First-principles data

compound, space group, case, method, "H···A distance (A = nearest acceptor faced by O–H, here O) [Å]", O···O distance to the nearest acceptor that the O–H bond points toward [Å], O–H···O bond angle for the closest acceptor that O–H points towards [deg]
HfZrO4, Pc, "W on Hf's site next to interstitial H, polar orthorhombic phase, Hf and Zr in alternate (001) planes, charge +1, C1 symmetry, atom: the defect's H, with 1 O, 1 W and 1 Zr as neighbours", r2SCAN, 2.02, 2.76, 132